Simulation summary

AgCuIn2Bi2(110) (space group F222), 4.8 Å film by BEEF-vdW (remark: doubtful: it includes the strain energy of another functional's geometry) → E_surf 0.3 J m-2